A Ge monovacancy adjacent to As replacing Ge in rutile GeO₂ (in its lowest form at each charge) was studied in r²SCAN (remark: not checked against measurements), where its relaxation volume (charge -3, Fermi level at the valence band top) equals 6.4 Å³, its relaxation volume (charge -3, Fermi level at the conduction band bottom) equals -18.3 Å³, its slope of the formation energy with tensile biaxial strain in the (001) plane (charge -3, Fermi level at the valence band top) equals -189 meV/% and its slope of the formation energy with tensile strain under uniaxial stress along [100] (charge -3, Fermi level at the valence band top) equals -50 meV/%.
gaseous GeH(vinyl)⁺ (doublet, rearranged, cation of: hydrido(vinyl)germanium) was studied in ωB97X-D3(BJ), where its shortest Ge-H distance equals 2.706 Å and its shortest Ge-C distance equals 2.212 Å.
Within rev-vdW-DF2, AlBrCl₂* dissociation to AlBrCl* + Cl* on the (110) face of the γ phase of TiAl, Al-terminated (remark: this method missed its lab check) is found to have an activation barrier from the adsorbed reactant of 0.19 eV and an energy of the transition state relative to the gas-phase reactant of -1.85 eV.
Within r²SCAN+rVV10//rev-vdW-DF2, the reaction C2H2* → 2 CH* on Si-terminated MnP-type RhSi(011) (axes b < a < c) (remark: the same calculation in rev-vdW-DF2 missed its lab check) is found to have an activation barrier from the adsorbed reactant of 2.60 eV and an energy of the transition state relative to the gas-phase reactant of 0.20 eV.
An interstitial Ru atom in Si-I (in its lowest form at each charge) was studied in r²SCAN, where its isotropic principal value of the elastic dipole (positive if it expands the crystal) (charge 0) equals 1.3 eV.
Within r²SCAN+rVV10//rev-vdW-DF2, cyclo[C(C)CCHCHCH]* → CCHCHCHCC* on Ru(0001) (remark: not checked against measurements) is found to have a reaction energy (each species adsorbed separately) of -0.51 eV.
Within r²SCAN+rVV10, the reaction [C2F3O2]* + HfCl4 → Cl* + [C2F3O2]HfCl3 at a full inhibitor layer of CF3COOH (bound by CF3COOH + OH* → C2O2F3* + H2O; 3.4 per nm²) on amorphous SiO2 with 4.1 OH per nm² (1.45 nm² cell) (remark: not checked against measurements; an unconfirmed saddle; one patch of a glass that a learned potential made; the slab has a lower form) is found to have a transition-state energy (relative to the separated reactants) of 0.58 eV and an activation barrier (from the adsorbed state) of 1.34 eV.
Within r²SCAN+rVV10, W(CO)6 adsorbed on a full inhibitor layer of aniline (bound by aniline + OH* → C6H6N* + H2O; 4.5 per nm²) on amorphous Al2O3 with 7.2 OH per nm² (1.11 nm² cell) (remark: one patch of a glass that a learned potential made; the slab has a lower form) is found to have a shortest distance from the molecule's O to an inhibitor's H of 2.58 Å, a height of the precursor's W above the undisturbed layer's top heavy atom of 3.6 Å and a net Bader charge of the adsorbed molecule of -0.02 e.
Ni on C's site in Ta2C in P-3m1 (rich limits set by the pure elements or spontaneous vacancies, ignoring other compounds) was studied in r²SCAN (remark: not checked against measurements), where its solution energy (Ta-rich, Ni from bulk Ni) equals 3.25 eV and its solution energy (C-rich, Ni from bulk Ni) equals 5.44 eV.
Within scalar-relativistic r²SCAN, an isolated pair of neutral He and B atoms (lowest electronic state found) is found to have a highest occupied orbital energy (0.6 Å apart) of -5.80 eV, a highest occupied orbital energy (0.7 Å apart) of -5.63 eV, a highest occupied orbital energy (0.8 Å apart) of -5.49 eV, a highest occupied orbital energy (0.9 Å apart) of -5.36 eV, a highest occupied orbital energy (1 Å apart) of -5.13 eV and a highest occupied orbital energy (1.1 Å apart) of -4.92 eV.
Within r²SCAN, a Ga atom (bonded to 5 O and 1 H; to 6 O without the defect; 2.07 Å from the defect) at an O vacancy holding one H (charge -1; as H on metal; the missing O was bonded to 2 In, 1 Ga and 1 Zn; nearest metals Zn at 1.6 Å, Ga at 2.2 Å, In at 2.4 Å, Ga at 3.1 Å and In at 3.3 Å) in amorphous InGaZnO₄ (remark: such values missed their lab check; a learned potential made the glass; metals trap two of the electrons, and in HSE06 such forms are almost never as stable as charge +1) is found to have a quadrupole coupling C_Q of ⁷¹Ga of 19.5 MHz and a field-gradient asymmetry η of 0.17.
Within rev-vdW-DF2, one Mg atom filling a single Ti vacancy 1.8 Å beneath the Si-terminated (111) facet of TiSi₂ (C54) (axes a < b < c) (remark: the clean surface is partly reconstructed) is found to have a height of Mg above the clean surface's top atoms of -1.26 Å, a displacement of Mg from the lattice site of 0.50 Å, a distance from Mg to the nearest Si of 2.68 Å, a distance from Mg to the nearest Ti of 3.04 Å, a Bader charge of Mg of 1.52 e and a largest displacement of a host atom of 0.30 Å.
Na on Hf's site in monoclinic HfO2 in P21/c (charge -3, no free-carrier scattering, 1e20 defects/cm³, averaged over directions) was studied in HSE06 (partly with r²SCAN force constants) + T-matrix and Boltzmann transport (remark: the same calculation in r2SCAN missed its lab check on dopants that give free carriers; the defect's scattering is probably a little low; the host's anharmonic force constants fit less well than usual), where its lattice thermal conductivity at 300 K (free paths limited by boundaries to 20 nm) equals 4.53 W/(m K), its lattice thermal conductivity at 300 K (free paths limited by boundaries to 100 nm) equals 6.69 W/(m K) and its lattice thermal conductivity at 300 K (free paths limited by boundaries to 1000 nm) equals 9.20 W/(m K).
A Hf atom (in C11H24HfN3; bonded to 3 N and 5 C, and to O of the surface) of reacted HfCp(NMe2)3 (turned into C11H24HfN3 (with H from the slab, on O)) on hydroxylated monoclinic ZrO2(-111), with 4.5 bridging OH per nm² (coverage 0.75 per nm²) was studied in r²SCAN+rVV10 (remark: other products may be lower), where its shortest bond length Hf-N equals 2.04 Å, its longest bond length Hf-N equals 2.42 Å, its shortest bond length Hf-C equals 2.48 Å, its longest bond length Hf-C equals 2.55 Å, its bond length Hf-O (to the surface) equals 2.10 Å and its height above the adsorbate-free surface's top heavy atom equals 2.8 Å.
Within DD-PBE0, one added water molecule (whole or as two hydroxyls) in amorphous In-Zn oxide (In:Zn = 1:2) (at a site beside a void where it rests at charge 0 as two hydroxyls, with O bonded to In at 2.12 Å, In at 2.20 Å, and O bonded to Zn at 1.99 Å, In at 2.25 Å, In at 2.33 Å, Fermi level at the conduction band minimum, against water vapour) (remark: a learned potential made the glass; not checked against measurements, and a related check on crystals missed; without dispersion; one site in one model) is found to have a formation energy (charge 0) of -0.33 eV.
an isolated slab with 8 metal-atom layers built from bulk ferroelectric Pca21 Hf₀.₅Zr₀.₅O₂ in the (111) orientation (polar axis c, Hf and Zr in alternate planes, with 4 H2O taken up on each face per 45 Å² cell) was studied in r²SCAN+rVV10 (remark: not checked against measurements), where its mean bond length in cation layer 1 (counted from the polarization's positive face) equals 2.125 Å, its mean bond length in cation layer 2 (counted from the polarization's positive face) equals 2.129 Å, its mean bond length in cation layer 3 (counted from the polarization's positive face) equals 2.130 Å, its mean bond length in cation layer 4 (counted from the polarization's positive face) equals 2.131 Å, its mean bond length in cation layer 5 (counted from the polarization's positive face) equals 2.131 Å and its mean bond length in cation layer 6 (counted from the polarization's positive face) equals 2.131 Å.